Simulation summary

Compound, Space group, Case, experiment, Method, Remark, Result
InN (indium nitride), -, "(10-10) surface plane, 6.2-Å-thick slab", InN (P63mc): electron affinity 5.7 eV, PW91, -, CBM depth below vacuum 4.58 eV
Co, Fm-3m, "(111) surface, 10.0 Å film", -, PW91, -, net spin moment 1.66 Bohr magnetons per atom
W2Mo, Cmmm, "(010) surface plane, 4.8-Å-thick slab", -, MACE-MPA-0 (machine-learned potential), -, specific surface energy 3.73 J m⁻²
Mo, Im-3m, "Ru substituting for Mo, 1 in 32", -, GGA-PBE, -, density of electronic states g(E) within roughly 0.4 eV on either side of the Fermi level 0.724 states/eV per atom
hexagonal sodium antimonide, -, -, "band gap 1.1 eV (hexagonal, Na3As type, n-type)", WC, -, "theoretical direct gap Eg,dir 0.451 eV"
InGa2N3, Cmc2_1, "(110) surface plane, 9.9-Å-thick slab", -, PBEsol+D3(BJ), doubtful: it includes the strain energy of another functional's geometry, specific surface energy 2.06 J m⁻²
rock-salt MnO, Fm-3m, "(001) surface, 8.9 Å film", -, DFT-LDA, not the ground state, work function Φ 2.88 eV
CdZnSe2, P-4m2, "neutral Se vacancy, under +3% of biaxial strain in the (001) plane, 32-atom cell, from the pure elements", -, r2SCAN+rVV10, doubtful: it includes the strain energy of another functional's geometry, defect formation enthalpy ΔHf 3.06 eV
orthorhombic strontium fluoride, -, "(001) surface plane, 7.4-Å-thick slab", "SrF2 (Fm-3m): ionisation energy 10.96 eV (printed as work function, counted from valence band top)", DFT-LDA, -, valence band maximum below the vacuum level 7.35 eV
zincblende cadmium selenide, F-43m, "(110) surface plane, 6.5-Å-thick slab", "CdSe (hexagonal, P63mc): electron affinity 4.95 eV", HSE06@PBE, -, CBM depth below vacuum 3.97 eV
Ti2Ni2GeSi, Pmn2_1, -, -, GGA-PBE, -, enthalpy of formation -0.76 eV atom⁻¹
GaAl6As5Sb2, Cm, "neutral aluminum vacancy (site 2 of 6), supercell size: 42 atoms", -, GGA-PBEsol, doubtful, total spin magnetic moment of the cell 0.242 μB; largest atomic spin magnetic moment 0.040 μB
ordered ZnSe0.25S0.75, P-43m, -, -, GGA-PBEsol, -, crystallographic density Dx 4.532 g/cm^3; nearest-neighbor distance averaged over all atoms 2.341 Å; cell parameter a 5.429 Å; mean S–neighbor distance (4 nearest neighbors) 2.331 Å; mean Se–neighbor distance (4 nearest neighbors) 2.413 Å
PtTe, R-3m, "substitutional phosphorus impurity at the tellurium site, biaxial ε∥ = +1% on (0001), 25% P", -, rev-vdW-DF2, -, average nearest-neighbor distance at the 3-coordinate dopant site 2.400 Å; change in cell volume per atom -4.891 %
GaAl6P7, Cm, "neutral phosphorus vacancy (site 6 of 7), supercell size: 42 atoms", -, LAK, -, total spin magnetic moment of the cell 1 μB; largest atomic spin magnetic moment 0.258 μB
Nb, Im-3m, "(111) surface, 8.5 Å film", "Nb (Im-3m): mean surface energy 2.21 J/m² (at melting point, in vacuum, zero creep)", GGA-PBE, doubtful: it includes the strain energy of another functional's geometry, specific surface energy 2.42 J m⁻²
hübnerite (manganese tungstate), -, "(001) surface plane, 10.0-Å-thick slab", -, PET-OMat-S (machine-learned potential), -, specific surface energy 1.08 J m⁻²
SnSSe, I4_1md, "substitutional indium impurity at the tin site, 1/8 substitution", -, DFT-LDA, -, theoretical highest occupied to lowest unoccupied eigenvalue gap 0.000 eV
HfTi3O8, Cmmm, -, -, r2SCAN meta-GGA, -, theoretical largest gap near EF 2.420 eV; theoretical highest occupied to lowest unoccupied eigenvalue gap 2.420 eV
NiAs-type chromium antimonide, P6_3/mmc, "(10-10) surface plane, 3.4-Å-thick slab", -, GGA-PBE, -, work function Φ 4.68 eV
Sn2SiGe3, Cmc2_1, -, -, PET-MAD-S 1.6 (machine-learned potential), -, enthalpy of formation 0.04 eV atom⁻¹
TiV3Al2C2, P3m1, "(11-20) surface plane, 4.4-Å-thick slab", -, PET-OMat-S (machine-learned potential), -, specific surface energy 2.57 J m⁻²
MgLaGa, P31m, "neutral lanthanum vacancy, supercell size: 27 atoms", -, GGA-PBEsol, -, average outward displacement of the defect's nearest neighbors -0.021 Å; maximum host-atom displacement Δr_max 0.162 Å
CsRbBi2F8, P2/m, -, -, GGA-PBEsol, -, V/N 18.9 Å3/atom